Simulation summary

otherwise hydrogen-terminated Ge(110) surface, band of the bend of GeH bonded to three Ge (4 modes per cell) at the reacting site before the step Si2H6(g) → Si2H5* + H* (at two bonded surface atoms (bare Ge and bare Ge)), simulation cell of 1.4 nm² | PBEsol | harmonic wavenumber (intensity-weighted mean): 541 cm-1
otherwise hydrogen-saturated 2×1 silicon (001) surface, band of the Si-H stretch of SiH2 bonded to Cl and Ge (2 modes per cell) at the reacting site after the step SiH2Cl2(g) → SiH2Cl* + Cl* (at neighbouring atoms of two dimers in one row (bare Ge and bare Ge)), simulation cell of 2.4 nm² | PBEsol (remark: the product may have lower forms) | harmonic wavenumber (intensity-weighted mean): 2126 cm-1